trigonal HfZr2N3(10-13) surface (space group P-3m1) | r2SCAN | surface energy per unit area 1.91 J m⁻²
alpha-strontium aluminate(001) surface | band alignment in G0W0 (on r2SCAN's bands) (remark: from the mean of two faces 1.4 eV apart; about 0.7 eV more on a face of like energy) | G₀W₀ ionization energy (IE) of the lowest-energy facet 8.48 eV | G0W0 electron affinity 1.09 eV
hexagonal La3MgBi5(0001) surface (space group P63/mcm) | r2SCAN+rVV10 | work function Φ 3.94 eV
tetragonal Cu4Hg8PtGa3S16 (space group I-4) | r2SCAN | ΔHf -0.37 eV atom⁻¹
Zr4AgN2 (space group Cmcm), (023) surface | r2SCAN | work function Φ 3.48 eV
HfVIr (space group Imma), neutral V vacancy, V-rich | r2SCAN | ΔEf 2.32 eV
Sr4Pd5Zn3 (space group P-6m2), interstitial B | r2SCAN (remark: with one Pd atom pushed out of its site, with the framework broken) | interstitial boron binding energy -0.05 eV
rhombohedral BiAlO3 (space group R3c) | r2SCAN | depth of the hole polaron level 1.09 eV | hole self-trapping energy 0.384 eV